Ru₂CrSb in Fm3̄m, cubic was studied in r²SCAN, where its C_abs/V of a small sphere in water (400–700 nm) equals 9.1 μm²/μm³ and its C_abs/V of a small sphere in water (700–1350 nm) equals 3.3 μm²/μm³.
VCo₇ in P6̄m2, hexagonal was studied in r²SCAN, where its C_abs/V of a small sphere in water (400–700 nm) equals 8.1 μm²/μm³ and its C_abs/V of a small sphere in water (700–1350 nm) equals 2.9 μm²/μm³.